ωB97M-V//r2SCAN+rVV10 gives an inhibitor layer of octylphosphonic acid (bound by OctPO3H2 + OH* → PC8H18O3* + H2O) on amorphous SiO2 with 4.1×10¹⁴ OH/cm² (1.45 nm² cell) (remark: r2SCAN+rVV10 missed its lab check on layers' densities and losses; one patch of a glass that a learned potential made; the slab has a lower form) a mean reaction energy of the molecules added between 0 and 0.7 per nm² of -1.28 eV, a mean reaction energy of the molecules added between 0.7 and 1.4 per nm² of -1.12 eV, a mean reaction energy of the molecules added between 1.4 and 2.1 per nm² of -0.81 eV, a mean reaction energy of the molecules added between 2.1 and 2.8 per nm² of -0.92 eV, a mean reaction energy of the molecules added between 2.8 and 3.4 per nm² of -0.63 eV and a mean reaction energy of the molecules added between 3.4 and 4.1 per nm² of -1.10 eV. r2SCAN meta-GGA gives an O atom (bonded to 2 Ga and 1 Zn; to 1 In, 2 Ga and 1 Zn without the defect; 2.33 Å from the defect) at interstitial H (charge -1; as a hydroxyl; nearest metals Zn at 2.6 Å, Zn at 2.6 Å, In at 2.7 Å, Ga at 2.8 Å and Ga at 3.1 Å) in low-density amorphous InGaZnO4 (4.75 g/cm³) (remark: such values missed their lab check; a learned potential made the glass; metals trap two of the electrons, and in HSE06 such forms are almost never as stable as charge +1; the sign means little, as η is near 1) a nuclear quadrupole coupling constant C_Q of ¹⁷O of -4.21 MHz and an asymmetry parameter of the nuclear quadrupole interaction of 0.92. HSE06 hybrid DFT gives the point defect As_O in m-hafnium(IV) oxide (on the O site with 3 Hf neighbours at a mean 2.08 Å, net spin 1 μB at charge +2 and 0 μB at charge +1, in a metastable form at charge +1) (remark: it has rearranged away from the named sites; one charge is never the lowest (negative U); such values missed their lab check) a relaxation energy in charge state +2, from the equilibrium geometry of charge state +1 of 0.91 eV, a dimensionless Huang–Rhys coupling constant S for the defect relaxing in charge state +2 from its charge +1 geometry of 23, a 1D effective phonon energy ħΩ, charge +2, +2/+1 CCD of 33 meV, a relaxation energy in charge state +1, from the equilibrium geometry of charge state +2 of 0.94 eV, a dimensionless Huang–Rhys coupling constant S for the defect relaxing in charge state +1 from its charge +2 geometry of 23 and a 1D effective phonon energy ħΩ, charge +1, +2/+1 CCD of 33 meV. transition-state theory on optB88-vdW//r2SCAN+rVV10 predicts that the reaction HfCp(NMe2)3 → C11H22HfN3* + H* (by C-H scission; HfCp(NMe2)3 = (cyclopentadienyl)tris(dimethylamido)hafnium) at a full inhibitor layer of C6H6 (bound by C6H6 → C6H6*; 2.5 per nm²) on Ru (0001), bare (1.57 nm² cell, gas at 10 Pa) (remark: not checked against measurements; the inhibitors move aside, over an unknown barrier; with estimated vibrations) has an Arrhenius parameter Ea for the rate constant from the adsorbed state at 250 °C of 1.29 eV, a lg(k/s⁻¹) for the reaction starting from the adsorbed state, 250 °C of -4.1 and a log10 of the probability of reaction per gas-surface collision at 250 °C of -15.1. CCSD(T) with measured sublimation enthalpies predicts that the reaction MoO2F2(g) + 1/2 chd(g) → Mo(s) + 1/3 C6H6(g) + CO2(g) + 2 HF(g) (chd: 1,3-cyclohexadiene) has a 298 K reaction enthalpy of -0.15 eV.